Calculated properties

Within LDA, Cd_Al (site 2 of 2) in Al2 Ga3 In1 N6 (P3m1, No. 156) (1 in 6) (remark: doubtful) is found to have a total spin moment per cell of 0.423 μB and a maximum site-projected spin moment of 0.048 μB.
Ge2 N4 Si1 (Pm, No. 6) was studied in vdW-DF-cx (remark: doubtful: it includes the strain energy of another functional's geometry), where its ΔE_f equals -0.54 eV per atom.
HZO (I-4m2, No. 119) was studied in r²SCAN, where its calculated largest E_g near the Fermi energy equals 4.670 eV and its calculated ε(lowest unoccupied) − ε(highest occupied) equals 4.670 eV.
Within rVV10, Au1 Cr2 Fe1 Te6 (R3, No. 146) is found to have a length of lattice vector a of 6.982 Å and a lattice constant c of 18.37 Å.